compound; space group; system; method; remark; substitution energy E_sub [eV]
Sn3S5Se; P3m1, no. 156; P_{S} defect (site 1 of 5), 1 in every 20 substituted; PET-OMat-S+D3(BJ) (machine-learned potential); -; 1.9
YPtBi; F-43m; Ag substituting for Pt, 1 in 8; LAK; doubtful; 2.5
MgSiO3; R32, no. 155; Ga_{Si} defect, 1 in every 8 substituted; GGA-PBE; -; 4.0
geversite (PtSb2); -; Ga_{Pt} defect, 1 in every 8 substituted; PET-MAD-S 1.6 (machine-learned potential); -; 2.0
ordered InP0.5Sb0.5; R3m, no. 160; Ge_{In} defect (next to 3 P and 1 Sb), 1 in every 14 substituted; MACE-MPA-0 (machine-learned potential); -; 1.0
CoNiSi4; Pmmn, no. 59; Sb_{Si} defect (10-fold site), 1 in every 16 substituted; GGA-PBEsol; doubtful; 1.8
trigonal Se; -; Sb_{Se} defect, 1 in every 27 substituted; PBE+D3(BJ); doubtful: the cell, or its vacuum, may be too small for this result; -0.3
Al3PSb2; Cm, no. 8; Sn_{Al} defect (next to 2 P and 2 Sb), 1 in every 15 substituted; GGA-PBEsol; -; 1.0
TiSiC2; P3m1, no. 156; Ta_{Ti} defect (site 2 of 3), 1 in every 9 substituted; SCAN; doubtful: it includes the strain energy of another functional's geometry; 1.0
TiPtSe2Te2; -; Sb_{Te} defect (next to 3 Ti) in a sheet, 1 in every 8 substituted; GGA-PBE; doubtful: it includes the strain energy of another functional's geometry; 0.8
Au4In7Sn; P-43m; Mg substituting for In (site 1 of 3), 1 in 14; GGA-PBE; doubtful; -0.5
PbNi3SnS2; R-3m, no. 166; Ga_{Pb} defect, 1 in every 4 substituted; rev-vdW-DF2; doubtful: it includes the strain energy of another functional's geometry; -0.1
SrAg4Sb2; R-3m; Se substituting for Sb, 1 in 8; GGA-PBEsol; -; -0.4
ordered Ge0.5Si4.5C; Cm, no. 8; Al_{Si} defect (site 4 of 9), 1 in every 18 substituted; r2SCAN+SOC; doubtful: it includes the strain energy of another functional's geometry; 0.3
ordered Sn0.5Si1.5GeC; P3m1, no. 156; Ga_{Sn} defect, 1 in every 4 substituted; r2SCAN+SOC; doubtful: it includes the strain energy of another functional's geometry; -1.0
ordered Ba0.5Sr0.5TiO3; I4mm, no. 107; F_{O} defect (6-fold site), 1 in every 18 substituted; GGA-PBEsol; -; -0.6